DFT results

We ran harmonic transition-state theory on RPBE//rev-vdW-DF2 on the reaction AlH2(acac)* → AlH(acac)* + H* on Al/Ir-terminated IrAl(110) (acac: acetylacetonate) (remark: a bond is so stretched that an adsorbate may be little more than its pieces) and found that its log10 of the forward rate constant in s⁻¹ (200 °C) is 11.5, its log10 of the forward rate constant in s⁻¹ (300 °C) is 11.8, its log10 of the forward rate constant in s⁻¹ (400 °C) is 12.0 and its log10 of the backward rate constant in s⁻¹ (300 °C, per site at unit coverages) is 9.7.
We ran r²SCAN ΔSCF on HSE06 geometries on an O atom (bonded to 1 Ga at 1.89 Å, 1 Zn at 1.93 Å and 1 W at 1.97 Å; bonded to the added W; 1.9 Å into the amorphous InGa3Zn2O8 from the interface) at W on Ga's site with added H (charge +3; spin moment 1 μB; 2.7 Å into the amorphous InGa3Zn2O8 from the interface) in a stack of amorphous Al$_{2}$O$_{3}$/amorphous InGa$_{3}$Zn$_{2}$O$_{8}$ heterostructure (remark: atoms' shifts narrowly missed their lab check; one small model of the interface; the mean of any spin-split line; includes a wider rearrangement of the stack; a lower structure may be missing) and found that its core-level O 1s binding-energy shift (relative to the mean line inside the amorphous InGa3Zn2O8 without the defect) is 1.40 eV.
We ran optB88-vdW//rev-vdW-DF2 on the reaction SiI2N(C(CH3)(NCH3))(CH3)* → Me-amd* + SiI2* on Co/Si-terminated CoSi(100) (Me-amd: N,N'-dimethylacetamidinate) (remark: not checked against measurements) and found that its reaction energy (each species adsorbed separately) is -0.87 eV.
When a suspended (100)-oriented film, 0.43 nm in thickness, of cubic AlMo$_{3}$ [No. 223] (3 atomic planes, Al/Mo termination top and bottom) is calculated with DFT (r2SCAN) (remark: magnetic here, unlike the bulk, perhaps spuriously; functionals differ widely on its moments), the largest atomic magnetic moment is 0.22 μB, the lowest atomic magnetic moment (negative if opposed to the largest) is -0.10 μB and the net sum of the atomic magnetic moments (per 7-atom cell) is 0.78 μB.